Task: estimate the DD-PBE0 on HSE06 geometries result for a defect pair of Li on the Ga site and Li on the Ga site (LiGa–LiGa) in beta-Ga<sub>2</sub>O<sub>3</sub> (space group #12) (charge -1, spin 1/2, on the Ga site with 4 O at a mean 1.84 Å and the Ga site with 4 O at a mean 1.84 Å, about C2 symmetry, nucleus: Li with 4 O at 1.87 to 2.10 Å, part of the defect, 1.91 Å from the atom with the most spin, mean of 2 alike).
Answer: contact hyperfine coupling to the lithium-7 nucleus -2.27 MHz, ⁷Li dipolar hyperfine coupling T (A∥ = a<sub>iso</sub> + 2T) 1.98 MHz and ∫(ρ↑ − ρ↓) dV over the atom's Voronoi cell -0.002 electrons